Computed values

TiBi2 (Fddd) was studied in r2SCAN meta-GGA, where its shear modulus G equals 39 GPa and its Young's modulus of elasticity equals 100 GPa.
Within r2SCAN meta-GGA, GaSbO4 (P21/c) is found to have a shear modulus G of 108 GPa and a Young's modulus of elasticity of 276 GPa.
Within r2SCAN meta-GGA, Li2Sc3Zr5N9 (P2/m, monoclinic) is found to have a shear modulus G of 159 GPa and a Young's modulus of elasticity of 381 GPa.
Ni3(HNO3)2(NO3)6 (P21/c, monoclinic) was studied in r2SCAN+U+rVV10, where its shear modulus G equals 11 GPa and its Young's modulus of elasticity equals 30 GPa.
Within r2SCAN meta-GGA, Sc2GaAlO6 (P21/c) is found to have a shear modulus G of 111 GPa and a Young's modulus of elasticity of 285 GPa.
GeTa4Te4 (Pbam, orthorhombic) was studied in r2SCAN+rVV10, where its shear modulus G equals 20 GPa and its Young's modulus of elasticity equals 49 GPa.
ScVO4 (P-1, triclinic) was studied in r2SCAN meta-GGA, where its shear modulus G equals 38 GPa and its Young's modulus of elasticity equals 99 GPa.
Gd7Cu15AuTaO32 (P1) was studied in r2SCAN+U, where its shear modulus G equals 67 GPa and its Young's modulus of elasticity equals 178 GPa.